Calculated properties

When HfS (I41md) is calculated with BLYP (remark: without LO-TO splitting), the top zone-centre optical mode is 339 cm-1.
When VK$_3$S$_2$Se$_2$ (Cmm2) is calculated with DFT-PBEsol (remark: without LO-TO splitting), the top zone-centre optical mode is 485 cm-1.
We ran DFT-PBEsol on ferroelectric lithium tantalate (at 10 GPa) (remark: without LO-TO splitting) and found that its top zone-centre optical mode is 932 cm-1.
When Ca2Rh3Cd (R-3m) (on the lattice of Ca2Rh3Zn) is calculated with DFT-PBEsol (remark: without LO-TO splitting), the top zone-centre optical mode is 317 cm-1.